Simulation summary

When the surface reaction Al(CH<sub>3</sub>)_ad → Al_ad + CH<sub>3</sub>_ad on Mo(111) is calculated with optB88-vdW//rev-vdW-DF2 (remark: the same calculation in rev-vdW-DF2 missed its lab check), the activation energy from the adsorbed reactant is 0.21 eV.
When an Os dopant on a Zr site in monoclinic ZrO<sub>2</sub> (lowest-energy configuration for each charge state) is calculated with HSE06 (remark: the supercell may bias an open shell's anisotropy; not checked against measurements), the Fermi level above E<sub>V</sub> at which the stable charge state changes between 0 and -1, for a hydrostatic volume change of -1.5% is 3.587 eV, the Fermi level above E<sub>V</sub> at which the stable charge state changes between 0 and -1, for a hydrostatic volume change of +1.5% is 3.544 eV, the Fermi level above E<sub>V</sub> at which the stable charge state changes between 0 and -1, with -2% biaxial strain in the (001) plane is 3.761 eV, the Fermi level above E<sub>V</sub> at which the stable charge state changes between 0 and -1, with +2% biaxial strain in the (001) plane is 3.417 eV, the ε(0/-1) − E<sub>VBM</sub> under [100] uniaxial stress at -1% strain is 3.606 eV and the ε(0/-1) − E<sub>VBM</sub> under [100] uniaxial stress at +1% strain is 3.505 eV.
When Mg-doped polar orthorhombic HfO<sub>2</sub> (Pca2₁) with Mg on 3.12% of cation sites and charge-compensating vacancies on 1.56% of O sites (ε = -1% (biaxial), (111) film, Hf<sub>31</sub>MgO<sub>63</sub> SQS supercell, uniform P reversal, oxygen moving across the cation planes via a Pbcm structure) is calculated with LDA (remark: the same calculation in r2SCAN+rVV10 missed its lab check; real films switch at far lower fields), the intrinsic coercive field for forward switching, from the steepest slope of the energy path is 20.0 MV/cm and the backward intrinsic coercive field (maximum-slope estimate from the switching path) is 18.9 MV/cm.
When Pt(MeCp)Me3 adsorbed on fluorinated α-Al2O3(0001), with 15.3 bridging F per nm² (undissociated, 0.73 molecules/nm²) is calculated with r2SCAN+rVV10 (remark: not checked against measurements), the adsorbate binding energy E<sub>b</sub> (more negative = stronger binding) is -0.47 eV.
We ran ωB97X-D3(BJ) on gaseous BCl(PH3)⁺ (doublet, cation of: chloro(phosphine)boron) and found that its Hirshfeld charge on B is 0.17 e, its Hirshfeld charge on Cl is 0.14 e, its Hirshfeld (stockholder) charge on the phosphane ligand is 0.69 e, its Hirshfeld spin population ρ<sub>spin</sub>(B) is 0.68, its Hirshfeld spin population ρ<sub>spin</sub>(Cl) is 0.13 and its Hirshfeld spin population on the PH₃ ligand is 0.20.
We ran r2SCAN+rVV10 on the etch step *NbOF2 + *F → NbOF3(g) (the Nb is an adatom, and takes F from the terrace) on Nb(110) with 0.8 F per nm² on its terrace (1.23 nm² cell) (remark: not checked against measurements; its electronic state is in doubt) and found that its ΔE to the separated products is 3.88 eV, its ΔE to the adsorbed final state, prior to desorption is 0.43 eV and its energy change to the adsorbed product in its lowest-energy binding mode found is 0.23 eV.
We ran transition-state theory on PBEsol with r2SCAN+rVV10's prefactor on a single Mo adatom on Ir-substituted Cu(100) (Ir in 1/4 of the top layer) (remark: not checked against measurements; the adatom is metastable, as it's lower once it enters or rearranges the surface; functionals disagree on its spin; the added element's arrangement is assumed; the prefactor is assumed, and may be tenfold off) and found that its rate constant k<sub>ex</sub>(25 °C) per path for exchange with a surface atom is 410000 s⁻¹, its rate constant k<sub>ex</sub>(100 °C) per path for exchange with a surface atom is 1.3e+07 s⁻¹, its rate constant k<sub>ex</sub>(250 °C) per path for exchange with a surface atom is 6.6e+08 s⁻¹ and its rate constant k<sub>ex</sub>(400 °C) per path for exchange with a surface atom is 5.8e+09 s⁻¹.
We ran r2SCAN+rVV10 on interstitial B in zinc-blende GaSb (space group F-43m) (remark: the guest may have taken a host atom's site) and found that its d<sub>NN</sub>(B–Sb) at q = +1 is 2.36 Å.